Calculated properties

formula & system & functional & remark & impurity segregation energy at its preferred segregation site, relative to its preferred site in bulk tungsten (negative if bound) [eV] \\
\hline
S at the Σ3 (111)[1-10] symmetric tilt grain boundary in bcc W & 1.44 solute atoms per nm² & RPBE & the same calculation in r2SCAN missed its lab check & -2.67 \\